Simulation summary

| Crystal | Space group | System | Method | Remark | b(⁹¹Zr) (axial hf coupling, A∥ = a + 2b) [MHz] |
|---|---|---|---|---|---|
| monoclinic ZrO2 | P21/c | F on O's site next to Ti on Zr's site, charge 0, spin 1/2, on the O site with 3 Zr at a mean 2.09 Å, about C1 symmetry, nucleus: Zr with 7 O at 2.07 to 2.26 Å, 3.41 Å from the atom with the most spin | r2SCAN on HSE06 geometries | hardly checked against measurements for such a metal; the isotropic part lacks core polarization; in a test radical the isotropic part was over 25% off the all-electron value | 0.26 |